Computed values

HSE06 hybrid DFT gives AlCdCuTe3 (space group Cm) a calculated direct band gap of 1.51 eV.
DFT-LDA gives WGeAs(001) surface (space group C2/m) an E_surf of 1.76 J m-2.